DFT results

| crystal | space group | case | functional | ΔHf [eV atom⁻¹] | measured |
|---|---|---|---|---|---|
| orthorhombic ZrAsP | Pmma | - | r²SCAN | -1.00 | - |
| rhombohedral La2O3 | R-3c | - | r²SCAN | -3.63 | La2O3 (P-3m1): formation enthalpy -447.3 kcal/mol |
| Be2Si2C3 | P42/nmc | - | r2SCAN+rVV10 | -0.18 | - |
| Ti5Cu4 | I4/mmm | - | r²SCAN | -0.10 | - |
| cubic Na8Al6Si6O25 | P23 | - | r²SCAN | -2.85 | - |
| Li2Sr2Mg2SiTe3 | Pm | - | r²SCAN | -1.13 | - |
| orthorhombic ScZr2Ge3 | Cmcm | - | r²SCAN | -0.88 | - |
| BaMg2Sb2 | P-3m1 | - | r2SCAN+rVV10 | -0.96 | - |
| orthorhombic ordered Cd2Sn0.25Si0.75O4 | C222 | - | HSE | -1.72 | - |
| trigonal Zr3SiB5 | P-3m1 | - | r²SCAN | -0.89 | - |
| KNaInAlF6 | F-43m | - | r2SCAN+rVV10 | -3.20 | - |
| KLaCo4Ge2As2 | P4/mmm | - | r²SCAN | -0.43 | - |
| tetragonal PbCdGeS4 | I-4 | - | r²SCAN | -0.58 | - |
| orthorhombic CsNiPd3Te2 | Amm2 | - | r²SCAN | -0.42 | - |
| Ni11Ir2B12 | C2/m | - | r²SCAN | -0.21 | - |
| stannite Cu2CdGeSe4 | - | - | r²SCAN | -0.42 | - |
| orthorhombic K2Co3Ga13 | Pmma | - | r2SCAN+rVV10 | -0.18 | - |
| hexagonal Sc3Ti2Ge3 | P63/mcm | - | GGA-PBEsol | -0.85 | - |
| triclinic KNaPbPt2Ir4B7N7Te12 | P1 | - | r2SCAN+rVV10 | -0.76 | - |
| orthorhombic Cu2SiO3 | Immm | no spin | HSE | -1.65 | - |
| rhombohedral Cd3(OH)2Cl4 | R-3m | - | HSE06+D3 | -1.17 | - |
| triclinic Ca15Ag16Zn(PO4)16 | P1 | - | r²SCAN | -2.36 | - |
| tetragonal Cs2PdI2Cl4 | I4/mmm | - | HSEsol | -1.24 | - |
| orthorhombic Cu4ZnAl | Pmmn | - | r²SCAN | -0.17 | - |
| orthorhombic Ta3Co3GaSiAs | P212121 | - | r²SCAN | -0.45 | - |
| orthorhombic CdAlAsS | Pca21 | - | r²SCAN | -0.75 | - |
| monoclinic WNiP6 | C2/m | - | r²SCAN | -0.13 | - |
| PbZn5BeIn8Se20 | I-4 | - | r2SCAN+rVV10 | -0.69 | - |
| Li3Mg2Cr3Si4O16 | C2/m | - | r2SCAN+U | -2.73 | - |
| orthorhombic Ge3I4Br2 | Fdd2 | - | r2SCAN+rVV10 | -0.37 | - |
| tetragonal Ca2Ti4O7 | I4/mmm | - | r²SCAN | -3.03 | - |
| monoclinic NaLi10Ca4NbSi4S20 | C2 | - | r2SCAN+rVV10 | -1.47 | - |